First-principles data

slab model of the orthorhombic Pca21 Hf₀.₅Zr₀.₅O₂ (010) surface (free-standing, 6 cation layers), c-axis polarization, alternating hafnium and zirconium planes, H₂O uptake of 3 per 27 Å² per side | r²SCAN+rVV10 (remark: the same calculation in HSE06 missed its lab check; some molecules are loosely bound and turn easily; sensitive to the arrangement of H; the k-mesh can miss a band edge) | depth of the bulk valence band maximum below the average of the two surface vacuum levels 6.33 eV